At the harmonic transition-state theory on RPBE//rev-vdW-DF2 level, CH3CH(CH3)OH* dissociation to CH3C(CH3)OH* and H* on Rh(111) with 1.9 preadsorbed methylcyclopentadienyl groups per nm² (surface cell area 1.57 nm²) (remark: may be too fast, as any rise to the separated fragments isn't counted; the reactant is unbound in this method, so this means little) shows a log10 of the forward rate constant in s⁻¹ (200 °C) of 2.2, a log10 of the forward rate constant in s⁻¹ (300 °C) of 4.1 and a log10 of the forward rate constant in s⁻¹ (400 °C) of 5.4.
At the harmonic transition-state theory on RPBE//rev-vdW-DF2 level, the transfer of one hydrogen atom from H2O* to the surface, leaving OH*, on Mo(321) initially covered with 2.4 Cp rings/nm² (surface cell area 1.67 nm²) (remark: the layer has a lower arrangement that the search missed) shows a log10 of the forward rate constant in s⁻¹ (200 °C) of 10.3, a log10 of the forward rate constant in s⁻¹ (300 °C) of 10.8 and a log10 of the forward rate constant in s⁻¹ (400 °C) of 11.1.
At the harmonic transition-state theory on rev-vdW-DF2 level, the reaction Ru(CH2CHCHCH2)(PhEt)* → Ru(CH2CHCHCH)(PhEt)* + H* on Ru(10-15) precovered with 1.2 PhEt per nm² (1.69 nm² cell, PhEt: ethylbenzene) (remark: this method missed its lab check on clean surfaces' barriers; an adsorbate's ring lies on the surface, and has nearly left its metal; may be too fast, as any rise to the separated fragments isn't counted) shows a log10 of the forward rate constant in s⁻¹ (200 °C) of 9.3, a log10 of the forward rate constant in s⁻¹ (300 °C) of 9.9 and a log10 of the forward rate constant in s⁻¹ (400 °C) of 10.3.
According to harmonic transition-state theory on RPBE//rev-vdW-DF2, the reaction CCCCC* → CCC* + C2* on Al/Cu-terminated θ-CuAl2(101) (remark: the surface itself rearranges) has a log10 of the forward rate constant in s⁻¹ (200 °C) of -5.9, a log10 of the forward rate constant in s⁻¹ (300 °C) of -2.6, a log10 of the forward rate constant in s⁻¹ (400 °C) of -0.3 and a log10 of the backward rate constant in s⁻¹ (300 °C, per site at unit coverages) of 3.1.
At the harmonic transition-state theory on RPBE//rev-vdW-DF2 level, the elementary step Ir(cyclo[CCH2CH2CHCHCH2CH2CH])(ads) → Ir(ads) + cyclo[CCH2CH2CHCHCH2CH2CH](ads) on Ir(211) at an O precoverage of 3.7 nm⁻² (surface cell area 1.09 nm²) (remark: no saddle, and the path may rise further) shows a log10 of the forward rate constant in s⁻¹ (200 °C) of -18.6, a log10 of the forward rate constant in s⁻¹ (300 °C) of -13.2, a log10 of the forward rate constant in s⁻¹ (400 °C) of -9.3 and a log10 of the backward rate constant in s⁻¹ (300 °C, per site at unit coverages) of -0.8.
According to harmonic transition-state theory on rev-vdW-DF2, the surface reaction CH2C(CH)O_ads → CHC(CH)O_ads + H_ads on RuAl(110), Al/Ru termination (remark: this method missed its lab check on barriers) has a log10 of the forward rate constant in s⁻¹ (200 °C) of 3.1, a log10 of the forward rate constant in s⁻¹ (300 °C) of 4.8, a log10 of the forward rate constant in s⁻¹ (400 °C) of 6.0 and a log10 of the backward rate constant in s⁻¹ (300 °C, per site at unit coverages) of 6.1.
According to harmonic transition-state theory on r²SCAN+rVV10//rev-vdW-DF2, H atom transfer from adsorbed CH3CH2CH3 to the Al-terminated NiAl(100) surface, leaving CH3CHCH3* (remark: the same calculation in rev-vdW-DF2 missed its lab check on barriers) has a log10 of the forward rate constant in s⁻¹ (200 °C) of 3.7, a log10 of the forward rate constant in s⁻¹ (300 °C) of 5.1, a log10 of the forward rate constant in s⁻¹ (400 °C) of 6.1, a log10 of the backward rate constant in s⁻¹ (300 °C, per site at unit coverages) of -0.1 and a log10 of the reaction probability per collision from the gas (300 °C) of -7.5.
According to harmonic transition-state theory on r²SCAN+rVV10//rev-vdW-DF2, the surface reaction Nb(CH3)3Cl2* → Nb(CH3)3Cl* + Cl* on silicon-terminated NbSi2(10-12) precovered with 3.3 N(CH3)2/nm² (surface cell area 1.53 nm²) (remark: the same calculation in rev-vdW-DF2 missed its lab check on clean surfaces' barriers; the layer rearranges into a higher form than its reference, and a lower one may exist; the surface itself rearranges; the search may have missed a lower arrangement of the layer; may be too fast, as any rise to the separated fragments isn't counted) has a log10 of the forward rate constant in s⁻¹ (200 °C) of 11.6, a log10 of the forward rate constant in s⁻¹ (300 °C) of 12.2 and a log10 of the forward rate constant in s⁻¹ (400 °C) of 12.6.